Simulation summary

r2SCAN molecular dynamics predicts that the recoil ejection of Si from the surface of bare Si0.5Ge0.5(100)-p(2×2) with asymmetric dimers (kick along the outward normal to the Si atom, which has 3 Si-Ge and 1 Si-Si bonds to the surface and lies 1.55 Å below the highest atom, 1.22 nm² cell at 0 K, one trajectory after a recoil of 9.686 eV) has an instantaneous restoring force experienced by Si at time 61.34 fs of 1.63 eV/Å, an instantaneous restoring force experienced by Si at time 75.01 fs of 1.26 eV/Å, an instantaneous restoring force experienced by Si at time 94.04 fs of 0.77 eV/Å and an instantaneous restoring force experienced by Si at time 116.33 fs of 0.39 eV/Å.
r2SCAN molecular dynamics predicts that the recoil ejection of Si from the surface of bare CoSi2(111), ending in a Si-Co-Si trilayer (kick along the outward normal to the Si atom, which has 3 Si-Si and 3 Si-Co bonds to the surface and is outermost, 1.10 nm² cell at 0 K, one trajectory after a recoil of 6.962 eV) has an instantaneous restoring force experienced by Si at time 89.27 fs of 0.60 eV/Å and an instantaneous restoring force experienced by Si at time 121.07 fs of 0.30 eV/Å.